{"compound": "InGaS2", "space_group": "P63mc", "system": "sheet, 3 layers", "method": "optB88-vdW", "mh* (harmonic average over directions) [m0]": 3.903}
{"compound": "cadmium hafnium tin oxide (Cd₂HfSnO₆)", "space_group": "Cm", "method": "PW91", "remark": "doubtful", "mh* (harmonic average over directions) [m0]": 2.569}
{"compound": "Al5P4As", "space_group": "R3m", "method": "PBE", "mh* (harmonic average over directions) [m0]": 0.365, "arithmetic mean of the Voigt and Reuss shear moduli [GPa]": 45.61, "E_Hill [GPa]": 114.8, "C11 [GPa]": 148.8, "C12 [GPa]": 49.40}
{"compound": "AsGeSe", "space_group": "Pnna", "system": "two-dimensional (2D) nanosheet, 1 ML", "method": "r2SCAN+D3(BJ)", "mh* (harmonic average over directions) [m0]": 1.931}
{"compound": "ordered Sn₀.₅Si₀.₅O₂", "space_group": "Pnc2", "method": "PBEsol", "mh* (harmonic average over directions) [m0]": 1.905}
{"compound": "ZnSiN2", "space_group": "R3m", "method": "PBE", "mh* (harmonic average over directions) [m0]": 0.552, "arithmetic mean of the Voigt and Reuss shear moduli [GPa]": 90.32, "E_Hill [GPa]": 230.2, "C11 [GPa]": 315.0, "C12 [GPa]": 112.1}
{"compound": "AlNbO₈ScTa", "space_group": "Cm", "method": "LDA", "remark": "doubtful", "mh* (harmonic average over directions) [m0]": 4.978}
{"compound": "In₆SSe₅", "space_group": "Cm", "system": "two-dimensional (2D) nanosheet, 1 ML", "method": "r2SCAN+D3(BJ)", "remark": "doubtful", "mh* (harmonic average over directions) [m0]": 5.962}